Computed values

Compound, Case, Theory, Remark, Result
H-saturated diamond(111) with a single H bonded to each surface C atom, "ordered monolayer of the alkyne C14H26 (C-H* + R-C≡CH → C-CH=CHR*, R = dodecyl), 3.65 molecules per nm², 1 per cell", optB88-vdW on rev-vdW-DF2 geometries, this kind of calculation missed its lab check; such changes were mostly too negative, "work function change upon coating (vacuum level shift, no band bending) -0.45 eV"
"α-quartz SiO2(0001) with 9.7 geminal silanols per nm², then modified (OH replaced by Cl: 9.7 per nm²)", "recoil ejection of SiCl3 from the surface, kick along the outward normal to the group SiCl3 as a whole, which has 1 Si-O bond to the surface and whose Si lies 1.94 Å below the highest atom, 1.44 nm² cell at 0 K, one trajectory after a recoil of 15.58 eV", r2SCAN molecular dynamics, -, SiCl3 kinetic energy perpendicular to the surface at 12.5 fs 13.82 eV; SiCl3 kinetic energy perpendicular to the surface at 24.04 fs 11.23 eV; SiCl3 kinetic energy perpendicular to the surface at 36.37 fs 8.35 eV; SiCl3 kinetic energy perpendicular to the surface at 52.99 fs 5.27 eV; SiCl3 kinetic energy perpendicular to the surface at 72.79 fs 2.71 eV; SiCl3 kinetic energy perpendicular to the surface at 111.79 fs 0.24 eV